Computed values

crystal	symmetry	system	theory	electronic density of states near the Fermi level (within about 0.2 eV) [states/eV per atom]
NbMo4	I4/m	(100) surface, 7.1 Å film	DFT-PBEsol	1.050